1. monoclinic zirconium oxide, manganese incorporated on the zirconium sublattice (Mn<sub>Zr</sub>), charge -1, spin 2, about C1 symmetry, nucleus: Zr with 7 O at 2.06 to 2.31 Å, 3.3 Å from the atom with the most spin: DD-PBE0 on HSE06 geometries (remark: hardly checked against measurements for such a metal; the isotropic part is numerically unsure by about 3 MHz; the isotropic part lacks core polarization) a<sub>iso</sub>(⁹¹Zr) -1.84 MHz